Computed values

Q: What does HISS give for Mo(V) in VGa₂O₄ (Imma, No. 74) (substitution level 1/4)?
A: The net magnetic moment of the simulation cell (spin only) is 0.204 μB and the maximum site-projected spin moment is 2.384 μB.

Task: estimate the HISS result for TiCuAl2 (R-3m).
Answer: theoretical bandgap 0.0 eV